1. Ni<sub>2</sub>Pt<sub>2</sub>Co<sub>3</sub>Pd<sub>3</sub> (P4mm, tetragonal): MACE-MPA-0 (machine-learned potential) bulk elastic modulus 194 GPa
2. Cu3IrCd8 (Pm-3m), on the lattice of Cu3IrIn8: r2SCAN bulk elastic modulus 60 GPa